[ωB97M(2)//PBE0-D3(BJ)] gas-phase reaction P(OEt)3 → P(OH)(OEt)2 + C2H4 (remark: not checked against measurements): Δ‡H at 298 K (one step) = 250.5 kJ mol⁻¹